Computed values

Zr2GaB (space group R-3m, no. 166), (11-20) biaxial strain, ε = +1% by r2SCAN meta-GGA => atomic volume 18 Å^3/atom